Calculated properties

Formula, Symmetry, Method, "T_vis (daylight, 200 nm thick film) [%]", Plasmonic FOM (−Re ε/Im ε) at 555 nm, Reflectance at 555 nm [%], Reflectance contrast between polarisations at 555 nm [points]
BiLa2N, P4/nmm, r2SCAN, 0.00, 0.00, 37, 6
tantalum arsenide, I41md, r2SCAN, 0.00, 0.00, 47, 3